{"formula": "EuZnSi (europium zinc silicide)", "sg": "P6₃/mmc", "xc": "MS-PBEl", "ΔEf [eV atom⁻¹]": -0.49}
{"formula": "D03 Fe₃Ga", "case": "pressure: 6 GPa", "xc": "HISS", "remark": "doubtful: the result may have an error that comes from the set-up or the analysis; without LO-TO splitting", "maximum zone-center phonon frequency (no LO-TO splitting) [cm⁻¹]": 221}
{"formula": "Be₃Cd₂S₄Se₂Zn", "sg": "P1", "xc": "PET-OMAD-S (machine-learned potential)", "ΔEf [eV atom⁻¹]": -0.82}
{"formula": "VAuGa intermetallic", "sg": "P6̄2m", "xc": "LAK", "remark": "not the ground state", "calculated E_gap [eV]": 0.00}
{"formula": "AlIn₃Se₄ (aluminum indium selenide)", "sg": "Pm3̄m", "case": "lattice parameters set to AlIn₃Te₄ values", "xc": "r²SCAN", "DOS near EF (about ±0.2 eV) [states/eV per atom]": 0.548}
{"formula": "Lu₂In intermetallic", "sg": "P6₃/mmc", "case": "lattice parameters set to Y₂In values", "xc": "r²SCAN", "remark": "without LO-TO splitting", "maximum zone-center phonon frequency (no LO-TO splitting) [cm⁻¹]": 124}
{"formula": "Al₃NP₂", "sg": "P4̄m2", "case": "uniaxial [001] strain of +1.5%", "xc": "PET-MAD-S 1.6 (machine-learned potential)", "mean κ_lat (T = 300 K) [W/mK]": 40.13, "in-plane (⊥ c) lattice thermal conductivity at 300 K [W/mK]": 44.49, "lattice contribution to the c-axis thermal conductivity at 300 K [W/mK]": 31.41, "orientation-averaged phonon thermal conductivity at 300 K for isotopically pure material [W/mK]": 40.14}
{"formula": "AsGa₅P₂Sb₂", "sg": "I4̄m2", "xc": "r²SCAN+SOC", "ΔEf [eV atom⁻¹]": -0.33}
{"formula": "PbSnS3", "sg": "C2/m", "case": "on the lattice of BaSnS3", "xc": "SevenNet-l3i5 (machine-learned potential)", "remark": "without LO-TO splitting", "maximum zone-center phonon frequency (no LO-TO splitting) [cm⁻¹]": 323}
{"formula": "BrCl₂F₄IK₄", "sg": "Amm2", "case": "(001) plane strained biaxially by -3%", "xc": "r²SCAN", "mean atomic volume [Å³ per atom]": 23.7}
{"formula": "VGe (vanadium germanide)", "sg": "P2₁3", "case": "lattice parameters set to TaGe values", "xc": "r²SCAN", "DOS near EF (about ±0.2 eV) [states/eV per atom]": 0.613}
{"formula": "Ti4MoWAl6", "sg": "C2/m", "case": "+1.6% uniaxial strain along [010]", "xc": "HSE06", "mean atomic volume [Å³ per atom]": 15.7}
{"formula": "Hg2Zn3S2Te3", "sg": "R3m", "case": "+1% biaxial strain in the (10-10) plane", "xc": "PBEsol", "mean atomic volume [Å³ per atom]": 27.0}
{"formula": "Cs2NaCdF6", "sg": "Fm-3m", "case": "+3.6% biaxial strain in the (001) plane, other dimensions held", "xc": "WC", "calculated E_gap [eV]": 0.00}
{"formula": "Mg4HgSTe4", "sg": "R3m", "xc": "HSE06", "calculated E_gap [eV]": 1.47}
{"formula": "Zn₃C (zinc carbide)", "sg": "R3̄m", "xc": "HSE06", "remark": "doubtful: it includes the strain energy of another functional's geometry", "ΔEf [eV atom⁻¹]": 0.84}
{"formula": "NaRuO₃ (sodium ruthenium oxide)", "sg": "R3̄c", "xc": "PBEsol", "magnetization M [μ_B/atom]": 0.00}
{"formula": "cubic O₂Sn", "sg": "Pa3̄", "case": "shear strain of +0.75% between the [110] and [001] directions", "xc": "PBEsol", "E(ε) − E(0) [meV per atom]": 0.215, "shear stress component [GPa]": 0.827}
{"formula": "LaAgF₄ (lanthanum silver fluoride)", "sg": "P4/mmm", "xc": "PBEsol", "Debye temperature from elastic constants [K]": 261.5}
{"formula": "cubic CaF₆Zr", "sg": "Fm3̄m", "case": "+2.4% equibiaxial strain in (001), other strain components zero", "xc": "MACE-MPA-0 (machine-learned potential)", "E(ε) − E(0) [meV per atom]": 9.309, "average in-plane normal stress (+ tensile, − compressive) [GPa]": 2.844}
{"formula": "Br₂Fr₂K₂O", "sg": "I4/mmm", "case": "lattice parameters set to Fr₂K₂OI₂ values", "xc": "PBEsol", "remark": "doubtful", "average high-frequency dielectric constant": 2.985, "mean long-wavelength refractive index": 1.728}
{"formula": "AgIO₂Sr₂", "sg": "R3̄m", "case": "lattice parameters set to Sr₂AgO₂Br values", "xc": "GW (G0W0@r²SCAN)", "calculated minimum vertical band gap [eV]": 4.145}
{"formula": "NaSeTeY", "sg": "R3m", "xc": "vdW-DF-C09", "Debye temperature from elastic constants [K]": 257.6}
{"formula": "HgK₂S₃SeSi", "sg": "Cm", "xc": "r²SCAN+D3(BJ)-ATM", "electron effective mass m* [m_0]": 0.26}